{"formula": "Bi4OTe3IF3", "sg": "P3m1", "xc": "HSE06 hybrid DFT", "theoretical bandgap energy [eV]": 1.90}
{"formula": "rhombohedral SrCa7V6O14", "sg": "R-3", "xc": "r2SCAN+U", "ΔEf [eV atom⁻¹]": -2.74}
{"formula": "monoclinic Li2Mn2GaTe5", "sg": "C2", "xc": "r2SCAN meta-GGA", "density [g/cm³]": 4.52, "energy relative to competing phases [meV/atom]": 69, "cohesive energy per atom [eV atom⁻¹]": 3.03, "electronic DOS g(EF) [per eV per atom]": 0.35}
{"formula": "trigonal Gd3In5O12", "sg": "P-3m1", "xc": "r2SCAN meta-GGA", "K0 [GPa]": 155}
{"formula": "monoclinic Pd2SnRuTe6", "sg": "Pm", "xc": "r2SCAN+rVV10", "volume per atom [Å³ per atom]": 24.7}
{"formula": "triclinic Sn2BiF", "sg": "P-1", "xc": "r2SCAN+rVV10", "density [g/cm³]": 6.78, "energy relative to competing phases [meV/atom]": 36, "cohesive energy per atom [eV atom⁻¹]": 3.47, "electronic DOS g(EF) [per eV per atom]": 0.04}
{"formula": "Ca2SnI3", "sg": "P-3m1", "xc": "r2SCAN+rVV10", "K0 [GPa]": 18}
{"formula": "ZnSbCl7", "sg": "P-1", "xc": "r2SCAN+rVV10", "magnetic moment [μB/atom]": 0.00}